Calculated properties

| compound | space group | system | method | remark | result |
|---|---|---|---|---|---|
| PtHfSe2Te2 | P-3m1, trigonal | - | r²SCAN+rVV10 | - | density of states within about 0.2 eV of the Fermi energy 0.169 states/eV per atom |
| Sn3GaIn2Ag2 | C222, orthorhombic | +1% (100) biaxial strain | PBEsol+D3(BJ) | doubtful | density of states within about 0.2 eV of the Fermi energy 0.344 states/eV per atom |
| ZnPt3Sr2Sb4 | P-4m2, tetragonal | - | MS1 | - | density of states within about 0.2 eV of the Fermi energy 0.289 states/eV per atom |
| WU2 | I4/mmm, tetragonal | - | PBEsol+D3(BJ)-ATM+SOC | - | density of states within about 0.2 eV of the Fermi energy 2.254 states/eV per atom; Fermi velocity averaged over the Fermi surface 2.083 10⁵ m/s |